Simulation summary

Formula & System & Method & Remark & Result \\
\hline
*CH$_{3}$OH → *CH$_{3}$O + *H on Mo(110) predosed with fluorine to 10.7 atoms nm⁻² & slab cell with a surface area of 1.12 nm² & harmonic transition-state theory on RPBE//rev-vdW-DF2 & the layer has a lower arrangement that the search missed; the barrier may be too high, as the path starts above the reactants' lowest state; counts from the reactant's rearranged layer; the top may be too high, as its layer is in a higher form than the reactant's & log10(k$_{rev}$/s⁻¹) at 300 °C, per site at unit coverages -5.5 \\
surface reaction SiBr* + H* → HBr* + Si* on the Si-terminated tetragonal MoSi$_{2}$(112) surface & - & harmonic transition-state theory on r2SCAN+rVV10//rev-vdW-DF2 & the same calculation in rev-vdW-DF2 missed its lab check on barriers & log10(k$_{rev}$/s⁻¹) at 300 °C, per site at unit coverages 11.1 \\
the reaction SiH3F* → SiH2F* + H* on Si-terminated C49-TiSi2(021) (axes a < c < b) & - & harmonic transition-state theory on RPBE//rev-vdW-DF2 & - & log10(k$_{rev}$/s⁻¹) at 300 °C, per site at unit coverages 4.2; log10 γ at 300 °C, γ = reaction probability per gas-surface collision -6.6 \\
the reaction CCHCHCHC(C)CHC* → CCHC(C)CHCHCC* + H* on Ru(0001) precovered with 3.9 O per nm² & 1.02 nm² cell & harmonic transition-state theory on rev-vdW-DF2 & this method missed its lab check on clean surfaces' barriers; the layer rearranges into a higher form than its reference, and a lower one may exist & log10(k$_{rev}$/s⁻¹) at 300 °C, per site at unit coverages 7.3 \\